gaseous Ta(NtBu)(NEtMe), name: (tert-butylimido)(ethylmethylamido)tantalum
functional: ωB97M-V//ωB97X-D3(BJ)
Ta 6s share of the orbital emptied by vertical ionization: 57 %
Ta 5d share of the orbital emptied by vertical ionization: 32 %
share of the orbital emptied by vertical ionization that lies outside the free atoms' occupied shells: 6 %
root-mean-square radius of the orbital emptied by vertical ionization: 1.8 Å

gaseous Ta(NMe2), name: (dimethylamido)tantalum
functional: ωB97M-V//ωB97X-D3(BJ)
remark: not a one-electron transition, so may not be a spectrum's first strong band
Ta 6s share of the orbital emptied by vertical ionization: 81 %
Ta 5d share of the orbital emptied by vertical ionization: 15 %
root-mean-square radius of the orbital emptied by vertical ionization: 1.9 Å